Compound, Symmetry, System, Method, Remark, Result, expt.
MnAu₃, -, "thin (0001)-oriented layer, ≈9-Å-thick layer", DFT-PBEsol, not the ground state, a-axis lattice constant 5.686 Å; mean nearest-neighbour (NN) spacing 2.800 Å; height difference Δz between the highest and lowest atoms 7.111 Å, -
V6IrNi, Pm-3, "Au substituting for Ir, 1 in 4", DFT (r2SCAN), -, a-axis lattice constant 4.712 Å; average distance from the impurity site to the 12 nearest atoms 2.680 Å; volumetric strain based on volume per atom 0.738 %, -
CuAsSe₂, Pnma, -, rVV10, -, a-axis lattice constant 6.332 Å; lattice parameter b 3.923 Å; unit-cell parameter c 15.06 Å, -
Ca₂RuSi₂, C2/m, -, DFT (r2SCAN), -, a-axis lattice constant 10.86 Å; lattice parameter b 4.299 Å; unit-cell parameter c 10.31 Å, -
UPdIn, P6̄2m, -, DFT-PBEsol, -, a-axis lattice constant 7.163 Å; unit-cell parameter c 4.223 Å, a = 7.414 Å (Fe2P type)
Hg₆S₅Se, Cm, -, DFT (r2SCAN), -, a-axis lattice constant 7.317 Å; lattice parameter b 4.229 Å; unit-cell parameter c 20.90 Å; ρ_calc 7.461 g/cm^3; mean nearest-neighbour (NN) spacing 2.576 Å; average distance from Hg to its 4 nearest neighbors 2.591 Å, -
Mg₃CdZn₂S₆, R3m, -, DFT (r2SCAN), -, a-axis lattice constant 3.961 Å; unit-cell parameter c 58.44 Å, -
C15 ScAl₂, Fd3̄m, "Si atom occupying an Al lattice site (SiAl), 1 out of 16", DFT (r2SCAN), -, a-axis lattice constant 7.528 Å; average distance from the impurity site to the 6 nearest atoms 2.656 Å; volumetric strain based on volume per atom -1.106 %, -